When hexagonal BN (under biaxial strain of +2% in the (0001) plane, other dimensions fixed) is calculated with GFN1-xTB (tight binding) (remark: doubtful), the hole mass (harmonic mean over directions) is 1.302 m_e. We ran r2SCANh on Cd2Zn3S3Se2 (R3m) (+3% uniaxial strain along [0001]) and found that its calculated band gap is 2.15 eV. When Rb4PtPd (R-3m) is calculated with PET-OMat-S (machine-learned potential), the formation energy is 0.07 eV/atom. We ran DFT (PBEsol) on Lu2Si2O7 (C2/m) and found that its bulk modulus is 154 GPa. When CsGaOTe (Pmm2) is calculated with DFT (PBEsol), the density of states within about 0.2 eV of the Fermi level is 0.188 states/eV per atom and the mean Fermi velocity is 9.106 10⁵ m/s. When Y2RhZn (P4/mmm) (+3% biaxial strain in the (001) plane, other dimensions held) is calculated with DFT (PBE), the calculated band gap is 0.00 eV. When delta-AuSn (No. 194) (biaxially strained by +1% in the (10-10) plane) is calculated with DFT (r2SCAN) (remark: doubtful), the energy relative to the unstrained cell is 0.732 meV/atom. We ran DFT (PBEsol) on Li8 O6 Pb1 (No. 148) and found that its mean electron effective mass is 0.61 m_e.